First-principles data

Q: What does r²SCAN+rVV10 give for La₃InSe₂ (Immm)?
A: The CIE L* is 67, the CIE 1976 a* coordinate is 3, the CIE 1976 b* coordinate is 9 and the C*ab is 9.

Task: estimate the r²SCAN+U result for CaCr₂(PO₄)₂ (P1̄).
Answer: number of electrons in occupied 3d states per Cr atom 4.4, occupied Cr 3d band center relative to the valence band maximum -1.90 eV, number of electrons in occupied 3p states per P atom 1.0, occupied P 3p band center relative to the valence band maximum -7.59 eV, number of electrons in occupied 2p states per O atom 5.1 and occupied O 2p band center relative to the valence band maximum -5.41 eV

Task: estimate the r²SCAN+rVV10 result for CrSbS4 (C2/m).
Answer: calculated logarithmic volume derivative of the minimum direct bandgap 2.10 eV, log-log slope of magnetic moment versus volume 0.14 and modulus of hydrostatic compression 27.9 GPa

Task: estimate the r²SCAN+U result for Sr₂CrTaO₆ (Fm3̄m).
Answer: E_hull 0.0 meV per atom, density 6.80 g cm⁻³ and heat of formation with spin-orbit effects included -3.207 eV/atom